First-principles data

r²SCAN+rVV10 predicts that the band of the Si-O stretch of OH bonded to Si (mixed with the motion of the slab's own bonds; bend of OH bonded to Si; the higher in wavenumber of 2 such; 6 modes per cell) at the reacting site after the step O-H* + MoOCl4 → O-MoOCl3* + HCl on α-cristobalite SiO2(101) with 4.9 single silanols per nm² (1.6 nm² cell) (remark: such values missed their lab check in r2SCAN+rVV10; the product may have lower forms) has a harmonic wavenumber of the band's lowest mode of 938 cm-1, a harmonic wavenumber of the band's highest mode of 989 cm-1, a harmonic wavenumber (as seen by a field normal to the surface) of 978 cm-1 and a harmonic wavenumber (as seen by a field parallel to the surface) of 964 cm-1.

r²SCAN+rVV10 predicts that the band of the umbrella of CH3 bonded to In (2 modes per cell) at the reacting site after the step O-H* + InMe3 → O-InMe2* + CH4 on hydroxylated ($\bar{1}$11) face of monoclinic-phase HfO$_{2}$ with singly coordinated OH at 2.3 nm⁻² and bridging OH at 2.3 nm⁻² (slab model with a cell area of 1.3 nm²) (remark: such values missed their lab check in r2SCAN+rVV10; noisy force constants; the product may have lower forms) has a harmonic wavenumber of the band's lowest mode of 1175 cm-1 and a harmonic wavenumber of the band's highest mode of 1188 cm-1.

r²SCAN+rVV10 predicts that the band of the C-C stretch of CH bonded to two C and Co (mixed with the bend of CH bonded to two C and Co; the higher in wavenumber of 2 such; 2 modes per cell) at the reacting site after the step CoCp(CO)2 → Co(C5H5)(CO)* + CO* on clean (111) surface of rhodium (slab model with a cell area of 1.0 nm²) (remark: such values missed their lab check in r2SCAN+rVV10; the product may have lower forms) has a harmonic wavenumber of the band's lowest mode of 1364 cm-1 and a harmonic wavenumber of the band's highest mode of 1372 cm-1.

r²SCAN+rVV10 predicts that the band of the bend of NH bonded to two Si (the lower in wavenumber of 2 such; 3 modes per cell) at the reacting site before the step N-H* + HfBr4 → N-HfBr3* + HBr on β-Si$_{3}$N$_{4}$(0001) with surface densities of 6.0 nm⁻² for NH$_{2}$ and 6.0 nm⁻² for NH (slab model with a cell area of 1.5 nm²) (remark: such values missed their lab check in r2SCAN+rVV10) has a harmonic wavenumber of the band's lowest mode of 771 cm-1 and a harmonic wavenumber of the band's highest mode of 785 cm-1.

r²SCAN+rVV10 gives the band of the Si-H stretch of SiH bonded to three Si (4 modes per cell) beside the reacting site before the step SnCl4(g) → SnCl3* + Cl* (at two bonded surface atoms (bare Si and bare Si)) on otherwise H-terminated Si(110) (slab model with a cell area of 1.3 nm²) a harmonic wavenumber of the band's lowest mode of 2132 cm-1, a harmonic wavenumber of the band's highest mode of 2155 cm-1, a harmonic wavenumber (as seen by a field normal to the surface) of 2145 cm-1 and a harmonic wavenumber (as seen by a field parallel to the surface) of 2140 cm-1.